crystal  space group  case  experiment  method  result
TiTaSb  I4/mmm  +1.8% shear strain between [001] and [110]  -  r2SCAN  lowest zone-center optical phonon frequency (negative if imaginary) 98.75 1/cm
CsLiSO4  F-43m  -  -  HSE06  unit-cell edge length a 7.810 angstrom; mass density 3.290 g cm⁻³; average nearest-neighbor distance ⟨d_NN⟩ 1.790 angstrom
Ga2O3  #58  with the lattice vectors of Al2O3  unstrained Ga2O3 (β, C2/m): smallest direct gap 4.9 eV (ARPES)  r2SCAN  calculated minimum direct band gap 2.086 eV
AgErS2  R-3m  -  -  PBEsol  mean atomic volume 20 Å³/atom